Computed values

Within r2SCAN+rVV10, ZrO2, tetragonal, S.G. P42/nmc (epitaxially strained to the (001) plane of the polar phase at -1% biaxial strain, in its own lowest-energy orientation) is found to have a mean Z* of Zr of 5.45 e and a mean Z* of O of -2.73 e.